Computed values

[HSE06@PBE] aluminum nitride: calculated largest spacing between adjacent energy levels near the Fermi level = 5.622 eV, calculated HOMO-LUMO energy gap ΔE_HL = 5.622 eV [experiment: band gap 6.2 eV (wurtzite, 300 K, direct)]
[PBE] AlCu in C2/m, neutral Al-on-Cu antisite, 36-atom cell, Al-rich: formation energy E_f = -0.36 eV